crystal, space group, case, functional, remark, result
WO3, Pm-3m, sheared by +1.5% between the [110] and [001] axes, r2SCAN, -, elastic strain energy 0.722 meV/atom; shear stress τ 1.103 GPa
In12NiCo, I4/mmm, -, r2SCAN, -, volume 23.2 Å³/atom
Ni3IrZr2Si4, P-4m2, -, PET-OMat-S (machine-learned potential), -, volume 14.2 Å³/atom
Zn4Cd4Se7Te, Pmm2, sheared by +3% between the [001] and [100] axes, HSE06, -, calculated E_gap 1.59 eV
C6H9N5Pd, P-1, at a pressure of 8 GPa, r²SCAN+D3(BJ), -, calculated direct band gap 2.954 eV
AuCl3, P21/c, -1% (001) biaxial strain, HSE06+D3, -, calculated E_gap 2.59 eV
Cs2CuIrBr6, Fm-3m, -, PBEsol, -, volume 27.4 Å³/atom
C3H3IO2, Cmce, at a pressure of 1 GPa, HSE06+D3(BJ), -, calculated E_gap 3.51 eV
Ti4CoNi3, Cm, Cm order with 50% unlike pairs, vdW-DF3-opt2, -, calculated E_gap 0.00 eV
NiCo3Mn3, I4mm, -, PBEsol, not the ground state, density 9.371 g/cm³; mean nearest-neighbor separation 2.379 Å; cell parameter a 2.414 Å; lattice constant c 24.35 Å; mean radius of the first coordination shell around the manganese site 2.535 Å
InPt2Zr, Fm-3m, -, PBEsol, -, volume 17.7 Å³/atom
GeTiO3, P4mm, at 4 GPa, PBEsol, -, directionally averaged hole effective mass (harmonic mean) 0.549 m_0
A-type Y2O3, -, "uniaxial ε_[1-100] = -3.6%, ε⊥ = 0", r2SCAN, -, CBM effective mass 0.80 m_0
YMg2SbO6, R3, -, DD-PBE0, -, calculated direct band gap 6.330 eV
Ti2PSb, P63/mmc, "ε_[11-20] = +1%, uniaxial", LDA+SOC, -, N(E) within ~0.2 eV of EF 0.341 states/eV per atom; elastic strain energy 0.853 meV/atom; uniaxial stress (tension positive) 1.543 GPa
Ga2CS, P-4m2, -, rVV10, -, CBM effective mass 0.28 m_0